Calculated properties

With PET-OMAD-S (machine-learned potential), we obtain for Sc$_2$AlGaN$_4$ (#156) (superlattice with 3/3 periodicity) a formation energy of -1.3 eV/atom.